HSE06+D3 predicts that HgGa₄Sb₄Te in R3m has a theoretical energy gap of 0.8 eV.

r²SCAN+rVV10 predicts that a (001)-oriented surface of AgHg₂GaS₄ (silver mercury gallium sulfide) in I4̄2m has a VBM depth below vacuum of 5.7 eV.